Computed values

Q: What does r²SCAN+rVV10 give for monoclinic Rb3Ac2PuS6 [C2/m, #12]?
A: The ΔHf is -2.10 eV atom⁻¹.

Q: What does r²SCAN give for cubic Cs2B6H6 [Fm-3m, #225]?
A: The ΔHf is -0.37 eV atom⁻¹.

Q: What does r²SCAN give for CaInGa [P63mc]?
A: The ΔHf is -0.58 eV atom⁻¹.

Q: What does r²SCAN give for triclinic Ag5Au4Sn [P-1, #2]?
A: The ΔHf is -0.05 eV atom⁻¹.

Q: What does r²SCAN give for cubic NbSBr [F-43m, #216]?
A: The ΔHf is -1.25 eV atom⁻¹.

In experiments on V3O5 (P2/c), the formation enthalpy is -1933 kJ/mol (298 K).
Task: estimate the r²SCAN+U result for triclinic V3O5 [P-1, #2].
Answer: ΔHf -2.52 eV atom⁻¹

Task: estimate the r²SCAN+rVV10 result for trigonal Rb2LiRuCl6 [P-3m1, #164].
Answer: ΔHf -1.73 eV atom⁻¹

Task: estimate the r²SCAN result for cubic Ti6SnBi [Pm-3, #200].
Answer: ΔHf -0.26 eV atom⁻¹

Q: What does r²SCAN give for tetragonal Zr5Ru4Pt [P4/mmm, #123]?
A: The ΔHf is -0.75 eV atom⁻¹.

Task: estimate the r²SCAN+U result for jarosite-type KFe3(SeO4)2(OH)6.
Answer: ΔHf -1.30 eV atom⁻¹

Task: estimate the r²SCAN result for orthorhombic SrCaGa [Pnma, #62].
Answer: ΔHf -0.35 eV atom⁻¹

Q: What does r²SCAN+rVV10 give for CuTaPS5 [P-1]?
A: The ΔHf is -0.64 eV atom⁻¹.

Task: estimate the r²SCAN result for rhombohedral GaRhF6 [R-3, #148].
Answer: ΔHf -2.33 eV atom⁻¹

Task: estimate the r²SCAN result for trigonal Ba9Pt2Au4 [P-3c1, #165].
Answer: ΔHf -0.69 eV atom⁻¹

Task: estimate the r²SCAN result for cubic NbW2Mo [F-43m, #216].
Answer: ΔHf -0.08 eV atom⁻¹

Task: estimate the r²SCAN result for RuRhSi2 [Cm].
Answer: ΔHf -0.67 eV atom⁻¹